Simulation summary

With MACE-MPA-0 (machine-learned potential), we obtain for MgYAgAu [I4/mmm] a shear modulus (Hill average) of 26.02 GPa, a Young's modulus (Hill average) of 67.97 GPa, a highest zone-centre vibration of the computed cell of 198.7 cm⁻¹, an energy of mixing from MgYAu2 and MgYAg2 in the P4/mmm structure of -8.165 meV/atom, a Poisson's ratio (Hill average) of 0.306 and a longitudinal speed of sound in a polycrystal of 3.361 km/s.